r²SCAN run on non-crystalline InGaZnO4 formed by cooling at 270 kelvin per picosecond, O atom (bonded to 1 In, 1 Ga and 1 Zn; 2.77 Å from the defect) at interstitial H (charge -1; as H on metal; nearest metals In at 1.8 Å, Zn at 2.1 Å, In at 2.8 Å, Ga at 3.1 Å and Zn at 3.3 Å) (remark: not checked against measurements; a learned potential made the glass; usually not the lowest form at this charge; includes a lasting rearrangement of the glass; without the cell's charged background, about 0.2 eV higher per unit of positive charge; with the core hole its sign may differ) finished: initial-state ΔBE(O 1s) vs. the O mean in the defect-free film = -0.33 eV, O 1s binding energy shift in the initial-state approximation, relative to the same atom without the defect = -0.38 eV
r²SCAN run on a-InGaZnO (In:Ga:Zn = 1:1:4), O atom (bonded to 1 In and 2 Ga; 2.61 Å from the defect) at interstitial H (charge -1; as H on metal; nearest metals Ga at 1.5 Å, In at 2.3 Å, Zn at 2.5 Å, Zn at 2.5 Å and Zn at 3.1 Å) (remark: not checked against measurements; a learned potential made the glass; usually not the lowest form at this charge; includes a lasting rearrangement of the glass; without the cell's charged background, about 0.2 eV higher per unit of positive charge; with the core hole its sign may differ) finished: initial-state ΔBE(O 1s) vs. the O mean in the defect-free film = 0.32 eV, O 1s binding energy shift in the initial-state approximation, relative to the same atom without the defect = 0.06 eV
r²SCAN run on a-InGaZnO (In:Ga:Zn = 5:1:3), O atom (bonded to 4 In; 3.08 Å from the defect) at interstitial H (charge -1; as a hydroxyl; nearest metals In at 2.5 Å, In at 2.6 Å, In at 2.6 Å, In at 2.7 Å and Zn at 3.4 Å) (remark: not checked against measurements; a learned potential made the glass; it may ionize in a larger cell; metals trap two of the electrons, and in HSE06 such forms are almost never as stable as charge +1; includes a lasting rearrangement of the glass; without the cell's charged background, about 0.2 eV higher per unit of positive charge; with the core hole its sign may differ) finished: initial-state ΔBE(O 1s) vs. the O mean in the defect-free film = -0.16 eV, O 1s binding energy shift in the initial-state approximation, relative to the same atom without the defect = 0.32 eV
r²SCAN run on non-crystalline In-Zn oxide of metal composition In:Zn = 1:1, O atom (bonded to 3 In and 1 Zn; 3.91 Å from the defect) at interstitial H (charge -1; as a hydroxyl; nearest metals In at 2.6 Å, In at 2.7 Å, In at 2.7 Å, Zn at 2.9 Å and Zn at 3.1 Å) (remark: not checked against measurements; a learned potential made the glass; metals trap two of the electrons, and in HSE06 such forms are almost never as stable as charge +1; includes a lasting rearrangement of the glass; without the cell's charged background, about 0.2 eV higher per unit of positive charge; with the core hole its sign may differ) finished: initial-state ΔBE(O 1s) vs. the O mean in the defect-free film = -0.05 eV, O 1s binding energy shift in the initial-state approximation, relative to the same atom without the defect = -0.15 eV
r²SCAN run on a-InGaZnO (In:Ga:Zn = 1:2:1), O atom (bonded to 2 In and 1 Ga; 3.06 Å from the defect) at interstitial H (charge -1; as a hydroxyl; nearest metals Ga at 2.4 Å, In at 2.5 Å, Ga at 3.0 Å, In at 3.3 Å and Ga at 3.3 Å) (remark: not checked against measurements; a learned potential made the glass; metals trap two of the electrons, and in HSE06 such forms are almost never as stable as charge +1; includes a lasting rearrangement of the glass; without the cell's charged background, about 0.2 eV higher per unit of positive charge; with the core hole its sign may differ) finished: initial-state ΔBE(O 1s) vs. the O mean in the defect-free film = -0.33 eV, O 1s binding energy shift in the initial-state approximation, relative to the same atom without the defect = 0.01 eV